Simulation summary

According to r2SCAN ΔSCF on r2SCAN+rVV10 geometries, a Si atom (in Cl2HSi; bonded to H and 2 Cl, and to O of the surface) of reacted SiHCl3 (split into Cl2HSi (on O) and Cl (on La)) on hydroxylated hexagonal La2O3(0001), with 10.0 OH per nm² (coverage 0.83 per nm²) (remark: not checked against measurements; one of several forms of this termination; the surface is metastable, as it has a lower form; other products may be lower) has an initial-state Si 2p3/2 binding-energy shift referenced to Si with one H and 3 Cl neighbors in gas-phase SiHCl₃ of -2.11 eV.